DFT results

Task: estimate the DFT (r2SCAN) result for AgZn2InO4 (space group I-42m) (remark: without LO-TO splitting).
Answer: highest phonon wavenumber at q = 0 (without LO–TO splitting) 576 cm⁻¹

Q: What does hybrid DFT (HSE06) give for CaO2 (space group Immm, no. 71) ((100) in-plane biaxial strain of -1.5%)?
A: The computed minimum direct band gap is 4.664 eV.

Q: What does MACE-MPA-0 (machine-learned potential) give for VNi2Si2 (space group I4/mmm, no. 139) (cell parameters taken from TaNi2Si2)?
A: The frequency of the lowest Γ-point optical mode (negative values denote imaginary frequencies) is 34.15 cm⁻¹.

Q: What does hybrid DFT (HSE06) give for SrSnS2 (space group P4/mmm) (on the lattice of CaSnS2) (remark: without LO-TO splitting)?
A: The highest phonon wavenumber at q = 0 (without LO–TO splitting) is 272 cm⁻¹.